Simulation summary

1. NiTe2 in C2/c: r²SCAN ε_∞ 22.11
2. monoclinic Ga2S3 in Cc: r²SCAN ε_∞ 5.47, lowest optical phonon frequency at Γ 74 1/cm, maximum phonon frequency ω_max at Γ (with NAC) 432 1/cm, mean polar phonon frequency 138 1/cm; vs measured: Ga2S3 (γ, F-43m): electronic permittivity 5.8 (298 K, infrared reflectivity)
3. Pb2PoSe in R-3m: r²SCAN ε_∞ 25.00
4. Al1 Li1 O4 Si1 in P6422, hexagonal: r²SCAN ε_∞ 2.30